According to LDA, Cu on the Ni site (Cu_Ni) in InNi4Pd (space group F-43m, #216) (x_Cu = 25%) has a density of states within about 0.4 eV of the Fermi level of 1.020 states/eV per atom.

At the HSE06 level, a neutral missing Sc atom (V_Sc) (8-fold site) in Cu3NiSc4 (space group P4/mmm, #123) (32-atom supercell) shows a density of states within about 0.4 eV of the Fermi level of 0.580 states/eV per atom.